| compound | space group | system | functional | remark | result |
|---|---|---|---|---|---|
| underdense amorphous InGaZnO₄ of density 4.75 g/cm³ | - | Zn atom (neighbours O at 1.89, 1.90 and 1.97 Å; H at 1.84 Å; nearest metal Zn at 2.80 Å; 1.84 Å from the defect) at an O vacancy holding two H (charge +2; as one H on metal and a hydroxyl; the missing O was bonded to 1 In and 3 Zn; nearest metals Zn at 1.9 Å, In at 1.9 Å, Zn at 2.0 Å, Zn at 3.1 Å and Zn at 3.2 Å) | r²SCAN ΔSCF | not checked against measurements; a learned potential made the glass; without the cell's charged background, about 0.2 eV higher per unit of positive charge | Zn 2p binding energy relative to the average for zinc in the defect-free film 0.03 eV |
| the reaction AlHI2* → AlHI* + I* on Al-terminated θ-CuAl2(001) | - | - | harmonic transition-state theory on RPBE//rev-vdW-DF2 | - | 200 °C forward rate constant, log10(k/s⁻¹) 11.9; 300 °C forward rate constant, log10(k/s⁻¹) 12.0; 400 °C forward rate constant, log10(k/s⁻¹) 12.1; log10 of the reverse rate constant in s⁻¹ at 300 °C, per site at unit coverages 12.5; log10 of the reaction probability per incident gas molecule at 300 °C 0.0 |
| beta-silicon nitride | - | Hᵢ defect, charge -1, Cs symmetry, local vibrational mode: the 2nd highest of 3 | PBEsol at r²SCAN's lattice | - | vibrational frequency in the harmonic approximation 1717 cm-1 |
| Ge(001)-(2×1)-H surface | - | reaction H* + H* → H2(g) (recombinative desorption) with one atom from each of two neighbouring top atoms that aren't dimerised (GeH-H and SnH-H), in-plane supercell area 2.56 nm² | HSE06-D3(BJ)//r²SCAN+rVV10 | not checked against measurements | ΔE_rxn (separated products) -0.23 eV; reaction energy with products still adsorbed -0.29 eV; desorption energy of the gaseous product 0.06 eV |
| YF3(010) | - | reaction YH* + F* + SiH4(g) → YH2* + SiH3F(g) at a top Y atom (originally bonded to 8 F), 1.66 nm² cell | RPBE//r²SCAN+rVV10 | not checked against measurements | reaction energy of the ligand's uptake 0.84 eV |
| reaction GaF₂Cl(g) → GaF₂(g) + Cl(g) | - | - | PBE0-D3(BJ)//ωB97X-D3(BJ) | not checked against measurements | 0 K bond dissociation energy 4.05 eV |
| isolated Rh adatom on Rh(111) with 0.25 ML of Zr substituted into the surface layer | - | - | transition-state theory on r²SCAN+rVV10 with PBEsol's prefactor | not checked against measurements; the program warned about an electronic state; the slab's magnetism may be an artefact; the added element's arrangement is assumed | surface-diffusion hop rate per path, lowest-barrier direction, 25 °C 330000 s⁻¹; surface-diffusion hop rate per path, lowest-barrier direction, 100 °C 7.6e+06 s⁻¹; surface-diffusion hop rate per path, lowest-barrier direction, 250 °C 2.7e+08 s⁻¹; surface-diffusion hop rate per path, lowest-barrier direction, 400 °C 2e+09 s⁻¹ |
| Si(100)-(2×1), with one NH2 and one H on each dimer, and every NH2 on the same side of the row | - | reaction BuSH → SBu* + H* (by S-H scission, opening one of the surface's Si-Si bonds; BuSH = butanethiol), 1.18 nm² cell | optB88-vdW//r²SCAN+rVV10 | r2SCAN+rVV10 missed its lab check on barriers | activation barrier from the adsorbed state 1.54 eV; transition-state energy referenced to the reactants at infinite separation 0.88 eV |
| OH-terminated amorphous SiO₂ (4.1 OH nm⁻²) | - | MoO2Cl2 adsorbed on a full inhibitor layer of dichlorodimethylsilane (bound by SiMe2Cl2 + H* → SiC2H6Cl* + HCl; 2.8 per nm²), less one molecule per cell,, in-plane cell area 1.45 nm² | transition-state theory on optB88-vdW//r²SCAN+rVV10 | not checked against measurements; one patch of a glass that a learned potential made; the slab has a lower form; with estimated vibrations | Arrhenius E_a for molecular desorption at 400 °C 0.75 eV; log10 of the molecular desorption rate constant in s⁻¹ at 250 °C 10.3; log10 of the molecular desorption rate constant in s⁻¹ at 400 °C 12.0; log10 of the molecular desorption rate constant in s⁻¹ at 550 °C 13.0 |
| W | Im-3m | Cu migration by the vacancy mechanism, path: the lowest for long-range travel, on W's site, paired with a vacancy of W | RPBE | the same calculation in PBEsol missed its lab check | pressure derivative of the migration barrier, dE_m/dP 0.2 Å^3; biaxial strain sensitivity of the activation energy for migration, (110) plane, tension positive, signed minimum over orientations -55 meV/%; maximum ∂E_m/∂ε_biax over orientations, (110) plane, tensile strain positive 41 meV/%; lower limit over orientations of the slope of hopping barrier versus tensile strain, uniaxial loading along [100] -10 meV/%; (∂E_m/∂ε)_max over orientations, uniaxial stress along [100], tension positive 3 meV/% |
| chlorine atom adsorbed on the Si termination of CoSi₂(111) | - | chlorine in the energetically favored site, area density 2.0 nm⁻² | BEEF-vdW on rescaled rev-vdW-DF2 geometries | the same calculation in rev-vdW-DF2 missed its lab check on pure metals; the thin clean slab is slightly more stable with its upper planes slid | adsorption energy (Cl taken from gaseous HCl minus ½ H2, negative if exothermic) -0.94 eV |
| zinc-blende GeSi | F-43m | interstitial P, with the pure elements as reservoirs | rev-vdW-DF2 with HSE06 band edges | a lower state may be missing; not checked against measurements | formation energy for E_F in the middle of the band gap 3.25 eV; most stable charge state with the Fermi level at midgap -1 e |
| rutile TiO2 | P42/mnm | vacancy of O, charge 0, spin 1, about C1 symmetry, nucleus: Ti with 6 O at 2.00 to 2.03 Å, with the most spin | HSE06 | hardly checked against measurements for such a metal; much of the isotropic part may be the PAW potential's error; the orbital term is left out, and may be large | ⁴⁷Ti isotropic hyperfine coupling constant 14.9 MHz |
| Hf₀.₅Zr₀.₅O₂:Sc (6.25 cat%) in the monoclinic P21/c phase with compensating V_O on 1.56% of sites | - | on a (111) polar-phase template at +2% epitaxial strain, in its own energetically favored orientation, one Hf₁₅Zr₁₅Sc₂O₆₃ quasirandom configuration | r²SCAN+rVV10 | - | effective coordination of O atoms 3.4; average length of bonds to O 2.126 Å |
| gas-phase reaction Mo(cyclo[CH2CHCHCHCHCHCH])(CO)2 + SiH(OSiH3)3 → MoH(cyclo[CH2CHCHCHCHCHCH])(Si(OSiH3)3)(CO)2 | - | second reactant: a molecular model of a hydride; surface modeled: silica | collision theory for hard spheres 5 Å across | not checked against measurements; no saddle was found, and the real rate may be far lower | log10 of an upper bound on the high-pressure-limit rate coefficient in cm³ molecule⁻¹ s⁻¹ at 100 °C -9.7; log10 of an upper bound on the high-pressure-limit rate coefficient in cm³ molecule⁻¹ s⁻¹ at 200 °C -9.6; log10 of an upper bound on the high-pressure-limit rate coefficient in cm³ molecule⁻¹ s⁻¹ at 300 °C -9.6; log10 of an upper bound on the high-pressure-limit rate coefficient in cm³ molecule⁻¹ s⁻¹ at 400 °C -9.5 |
| a-InGaZnO (In:Ga:Zn = 2:1:2) | - | O atom (bonded to 2 In and 1 Ga at 1.82 to 2.11 Å), sample 4, generated by quenching, no defect introduced | HSE06 on r²SCAN geometries | such values missed their lab check; a learned potential made the glass | C_Q(¹⁷O) 5.04 MHz |
| SiO₂/4H-SiC(1-100) interface with one nearby Si atom replaced by C | - | interface 1, 2.0 Å deep in SiC (4H polytype), site with C coordination number 4 | HSE06 | one site in one model; this method missed its lab check; includes rebonding | vertical (-1 → 0) level relative to the valence band maximum of 4H-SiC 1.99 eV; reorganisation energy released in charge state 0 after vertical charge transition from -1 1.09 eV; mass-weighted atomic displacement on charge capture or emission, ΔQ (0/-1) 5.5 amu^½ Å |
| amorphous MoO₃ with an OH density of 4.1 nm⁻², as a model of native Mo oxide | - | reaction [C4H9O3P]H* + HfCl4 → [C4H9O3P]HfCl3* + HCl at a full inhibitor layer of butylphosphonic acid (bound by BuPO3H2 + OH* → PC4H10O3* + H2O; 3.4 per nm²), in-plane cell area 1.46 nm² | ωB97M-V//r²SCAN+rVV10 | not checked against measurements; a structure isn't fully relaxed; from a constrained structure, not a true saddle; one patch of a glass that a learned potential made | activation barrier from the adsorbed state 0.52 eV |
| fluorosilicate glass (SiOF) with 7 atomic percent fluorine (model composition Si₃₆F₈O₆₈) | - | reaction Si-O + HCl → Si-Cl + H-O of one molecule with one Si-O bond, at one 1.62 Å bond picked for a low product, with the attacked Si bonded to 1 F and 3 O, and the leaving O to 2 Si at an angle of 135° to the bond | rev-vdW-DF2 on r²SCAN+rVV10 geometries | the same calculation in r2SCAN+rVV10 missed its lab check on reaction energies; the glass is a bond-switching model | energy of the product minus that of the free molecule plus the empty glass -0.22 eV |
| clean Mo(110) | - | surface Mo atom (bonded to 10 Mo, and to O and Ru of the adsorbate; level with the adsorbate-free surface's top heavy atom; one of 3 alike) beside reacted RuO4 (split into ORu (on Mo) and 3 × O (on Mo)), adsorbate coverage of 0.89 per nm² | r²SCAN+rVV10 | other products may be lower | min. Mo-Mo bond distance 2.62 Å; upper end of the Mo–Mo bond-length range 3.41 Å; surface–adsorbate Mo–O bond length 2.06 Å; surface–adsorbate Mo–Ru bond length 2.43 Å |
| wurtzite zinc oxide | - | Ru_Zn defect, ground-state structure at each charge state q | HSE06 | not checked against measurements | thermodynamic transition level ε(+2/+1) relative to the valence band maximum at a hydrostatic volumetric strain of -1.5% 1.605 eV; thermodynamic transition level ε(+2/+1) relative to the valence band maximum at a hydrostatic volumetric strain of +1.5% 1.661 eV; Fermi level above E_V at which the stable charge state changes between +2 and +1, with -2% biaxial strain in the (001) plane 1.491 eV; Fermi level above E_V at which the stable charge state changes between +2 and +1, with +2% biaxial strain in the (001) plane 1.767 eV; ε(+2/+1) − E_VBM for the lowest-energy orientation under [100] uniaxial stress at -1% strain 1.594 eV; ε(+2/+1) − E_VBM for the lowest-energy orientation under [100] uniaxial stress at +1% strain 1.633 eV |
| AlSb | F-43m | interstitial Ru | r²SCAN+rVV10 with HSE06 band edges | a lower state may be missing; a charge may not be stable; a further charge may be stable | maximum stable charge state, q_max 2 e; lowest stable net charge -2 e |
| isolated Cu adatom on Cu(111) with 0.25 ML of Mg substituted into the surface layer | - | - | GGA-PBEsol | not checked against measurements; the added element's arrangement is assumed | hopping diffusion barrier E_hop along the lowest-barrier direction 0.660 eV; adatom–surface atom exchange barrier, E_ex 0.908 eV |
| SiCl2SiCl3 adsorbed on Si-terminated Mo3Si(110) | - | - | rev-vdW-DF2 | this method missed its lab check | formation energy taking HCl(g), SiH₄(g) and H₂(g) as reference states -5.73 eV |
| the gas-phase dissociative ionization e⁻ + CH2NMe2 → CH3N(CH)CH3⁺ + H + 2 e⁻ | - | parent molecule: dimethylaminomethyl radical | ωB97M-V//ωB97X-D3(BJ) | not checked against measurements | 0 K thermochemical limit for the reaction 10.50 eV |
| a-In-Ga-O (cation ratio In:Ga = 1:1) | - | Ga atom (bonded to 4 O at 1.85 to 1.94 Å), sample 1, generated by quenching, no defect introduced | r²SCAN | such values missed their lab check; a learned potential made the glass; the sign means little, as η is near 1 | ⁷¹Ga quadrupole coupling C_Q (eQV_zz/h) 11.4 MHz; asymmetry η_Q of the quadrupole coupling tensor 0.96 |
| aqueous cleavage of the Si-Si bond of SiH(OSiH3)(SiH3)-SiH3 (a cluster model of silicon's native oxide) by HF | - | 3 extra explicit H2O, [etchant] = 1 M, associative pathway | ωB97M-V/SMD//B3LYP-D4 | this method missed its lab check | activation free energy at 25 °C (largest rise from the reactants or any earlier minimum) 86.4 kJ mol⁻¹; per-bond log10 TST rate (rate in s⁻¹) for 1 M etchant at T = 25 °C -2.3; log_10 of the per-bond second-order Eyring rate constant (M⁻¹ s⁻¹) at 25 °C in the dilute limit -2.3 |
| a-InGaZnO (In:Ga:Zn = 4:2:3) | - | Zn atom (bonded to 3 O and 1 H; to 4 O without the defect; 2.13 Å from the defect) at an O vacancy holding one H (charge -1; as H on metal; the missing O was bonded to 1 In, 1 Ga and 1 Zn; nearest metals Zn at 1.8 Å, In at 1.8 Å, In at 2.8 Å, In at 2.9 Å and Ga at 3.1 Å) | LAK on r²SCAN geometries | such values missed their lab check; a learned potential made the glass; metals trap two of the electrons, and in HSE06 such forms are almost never as stable as charge +1 | ⁶⁷Zn quadrupole coupling C_Q (eQV_zz/h) -46.6 MHz |
| monoclinic zirconia | P2₁/c | Sb_Zr defect, charge -1, atom: Sb with 7 O at 2.04 to 2.60 Å, part of the defect | PBEsol ΔSCF on r²SCAN geometries | such values missed their lab check, which had only other elements | Sb 3d BE shift referenced to the antimony-on-zirconium defect with charge +1 -1.66 eV |
| cubic aluminum arsenide | - | Sb_Al defect, neutral defects at 1e20 cm⁻³ | r²SCAN + T-matrix and Boltzmann transport | this method missed its lab check | phonon thermal conductivity at 200 K 29.4 W m⁻¹ K⁻¹; phonon thermal conductivity at 400 K 19.6 W m⁻¹ K⁻¹; phonon thermal conductivity at 600 K 15.0 W m⁻¹ K⁻¹ |
| single Ir adatom on uncoated InAs(110) | - | - | r²SCAN+rVV10 | this method missed its lab check on metal adatoms; one such structure, met by chance | E_ads (free-atom reference) after it has entered or rearranged the surface -5.700 eV |
| amorphous HfO2 with 6.7 OH per nm² | - | reacted HBr (split into Br (with no bond to the surface) and H (on O)), coverage 0.84 per nm² | r²SCAN on r²SCAN+rVV10 geometries | one small patch, and a learned potential made the glass; other products may be lower | adsorption-induced vacuum level shift ΔE_vac (relative to the surface without adsorbate) 0.91 eV |